Computed values

Within rev-vdW-DF2, the elementary step *Mo(acac)2 → *Mo(acac) + *acac on the Mo(111) facet (acac: acetylacetonate) (remark: this method missed its lab check; an earlier saddle may be higher) is found to have an activation energy from the adsorbed reactant of 0.24 eV.
Within RPBE//rev-vdW-DF2, N2O(ads) → N2(ads) + O(ads) on acetylacetonate-covered Ru(0001) (2.5 ligands/nm²) (1.59 nm² cell, acac: acetylacetonate) is found to have an activation energy from the adsorbed reactant of 0.12 eV, a reverse barrier height, E_b,rev, from products at infinite separation on the surface of 3.05 eV and a transition-state energy relative to the gas-phase reactant of -0.02 eV.
Within rev-vdW-DF2, the reaction HCOOH* → HCOO* + H* on Ir(111) precovered with 2.5 Me-amd per nm² (1.61 nm² cell, Me-amd: N,N'-dimethylacetamidinate) (remark: this method missed its lab check on clean surfaces' barriers; the barrier may be too high, as the path starts above the reactants' lowest state) is found to have an activation energy from the adsorbed reactant of 0.39 eV and a reverse barrier height, E_b,rev, from products at infinite separation on the surface of 0.87 eV.
Within RPBE//rev-vdW-DF2, the bond-breaking step that turns adsorbed Hf(NH2)I3 into adsorbed Hf(NH)I3 plus hydrogen adatom on Hf/N-terminated HfN(100) is found to have an activation energy from the adsorbed reactant of 1.42 eV.